Calculated properties

formula, symmetry, system, theory, result
Ru2Pt, "P-6m2, No. 187", -, DFT (r2SCAN), electronic density of states near the Fermi level (within about 0.2 eV) 1.001 states/eV per atom
BeZn2Se3, "P3m1, No. 156", under an applied pressure of 1 GPa, DFT (r2SCAN), static dielectric constant κ 8.8
YTiB4, "Pmmm, No. 47", -, PET-OMAD-S (machine-learned potential), average volume per atom 10.1 Å^3/atom
ZrFe4Au, "F-43m, No. 216", -, DFT (r2SCAN), enthalpy of formation -0.15 eV atom⁻¹